α-Mg₂C₃, Re-on-Mg substitution (Re_{Mg}), 1/16 substitution | PBEsol (remark: doubtful) | energy of substitution 3.95 eV